First-principles data

GGA-PBEsol run on Rh2ZnPtBi8 (space group I4/mmm) finished: elastic constant C33 = 139.7 GPa, elastic constant C44 = 16.15 GPa, Poisson's ratio (Hill average) = 0.363, longitudinal speed of sound in a polycrystal = 3.206 km/s, transverse speed of sound in a polycrystal = 1.485 km/s, elastic Debye temperature = 169.3 K